Relaxed structures from a DFT study of these cases:
- tetrakis(ethylmethylamido)hafnium adsorbed on Si(110), with one H on each top Si atom
- the reaction Si-H* + Hf(NEtMe)4 → Si-Hf(NEtMe)3* + HNEtMe (Hf(NEtMe)4 = tetrakis(ethylmethylamido)hafnium) on Si(110), with one H on each top Si atom
- the reaction Si-H* + Hf(NEtMe)4 → Si-NEtMe* + HfH(NEtMe)3 (Hf(NEtMe)4 = tetrakis(ethylmethylamido)hafnium) on Si(110), with one H on each top Si atom

They can include metastable forms and reference structures, such as a clean host or a free molecule. Learned potentials proposed many of the starting structures, and made any amorphous part.

A slab (C3H31NSi60), relaxed in r2SCAN+rVV10 with the first 24 atoms held:
95
Lattice="11.531 0 0 0 10.8715 0 0 0 32.5" pbc="T T F"
H 0 0.874 6
H 3.844 0.874 6
H 7.687 0.874 6
H 1.922 3.203 6
H 5.766 3.203 6
H 9.609 3.203 6
H 0 6.309 6
H 3.844 6.309 6
H 7.687 6.309 6
H 1.922 8.639 6
H 5.766 8.639 6
H 9.609 8.639 6
Si 0 0 7.214
Si 3.844 0 7.214
Si 7.687 0 7.214
Si 1.922 4.077 7.214
Si 5.766 4.077 7.214
Si 9.609 4.077 7.214
Si 0 5.436 7.214
Si 3.844 5.436 7.214
Si 7.687 5.436 7.214
Si 1.922 9.513 7.214
Si 5.766 9.513 7.214
Si 9.609 9.513 7.214
Si 3.843 1.364 9.123
Si 7.691 1.357 9.128
Si 11.527 1.356 9.131
Si 1.917 2.719 9.128
Si 5.77 2.718 9.128
Si 9.609 2.719 9.129
Si 3.843 6.795 9.126
Si 7.693 6.797 9.128
Si 11.525 6.797 9.129
Si 1.919 8.149 9.122
Si 5.767 8.149 9.123
Si 9.609 8.161 9.145
Si 1.911 4.089 11.04
Si 5.776 4.089 11.039
Si 9.609 4.078 11.049
Si 3.843 5.433 11.043
Si 1.919 9.508 11.036
Si 5.766 9.508 11.037
Si 3.843 10.864 11.029
Si 7.691 10.86 11.042
Si 11.526 10.862 11.047
Si 7.696 5.449 11.054
Si 11.522 5.45 11.056
Si 9.609 9.499 11.093
Si 3.843 1.385 12.917
Si 1.914 2.72 12.946
Si 5.773 2.718 12.944
Si 0.001 1.347 12.963
Si 7.686 1.344 12.955
Si 9.608 2.702 12.959
Si 3.843 6.792 12.961
Si 7.696 6.803 12.984
Si 11.52 6.803 12.988
Si 1.923 8.151 12.955
Si 5.764 8.151 12.956
Si 9.608 8.181 13.069
Si 3.845 0.048 14.823
Si 1.958 9.552 14.833
Si 5.733 9.551 14.837
Si 0.014 0.002 14.894
Si 7.675 0.002 14.886
Si 1.927 4.067 14.865
Si 5.757 4.064 14.863
Si 9.605 4.061 14.87
Si 0.001 5.396 14.871
Si 3.843 5.417 14.866
Si 7.679 5.397 14.868
Si 9.611 9.541 15.055
H 3.845 0.905 16.048
H 2.071 8.679 16.042
H 5.627 8.683 16.049
H 0.088 0.901 16.089
H 7.593 0.924 16.062
H 1.936 3.189 16.076
H 5.749 3.189 16.075
H 9.604 3.186 16.083
H 0.009 6.233 16.106
H 7.663 6.238 16.099
H 3.845 6.281 16.088
N 9.626 8.748 16.598
H 0.169 8.425 16.724
H 7.559 8.541 16.731
C 8.423 8.539 17.394
C 10.842 8.573 17.374
H 8.467 7.531 17.831
H 10.753 7.679 18
H 11.058 9.427 18.029
H 8.192 10.576 18.096
C 8.218 9.564 18.503
H 7.272 9.376 19.016
H 9.013 9.515 19.248

A molecule (C9H25HfN3), relaxed in r2SCAN+rVV10:
38
C9H25HfN3
H -2.098 1.618 -1.119
Hf -0.744 0.556 -0.377
C -0.885 -2.404 2.503
C -1.768 -1.893 1.367
N -1.621 -0.474 1.106
C -2.212 0.386 2.119
H -1.121 -1.916 3.449
H 0.167 -2.218 2.276
H -1.022 -3.478 2.642
H -1.517 -2.434 0.451
H -2.821 -2.12 1.593
H -3.29 0.204 2.222
H -2.094 1.441 1.838
H -1.749 0.265 3.106
C 2.353 -0.967 -1.282
C 1.17 -1.427 -2.115
N -0.069 -0.822 -1.686
C -1.231 -1.357 -2.377
H 2.196 -1.203 -0.227
H 2.499 0.111 -1.362
H 3.268 -1.46 -1.612
H 1.355 -1.203 -3.178
H 1.083 -2.523 -2.051
H -2.155 -0.881 -2.013
H -1.338 -2.44 -2.218
H -1.196 -1.173 -3.459
C 0.975 2.745 -1.741
C 1.479 2.645 -0.31
N 0.718 1.687 0.47
C 1.188 1.617 1.838
H 1.567 3.46 -2.313
H -0.067 3.075 -1.771
H 1.045 1.782 -2.259
H 1.429 3.638 0.164
H 2.546 2.366 -0.313
H 1.105 2.589 2.346
H 2.246 1.319 1.884
H 0.612 0.886 2.407
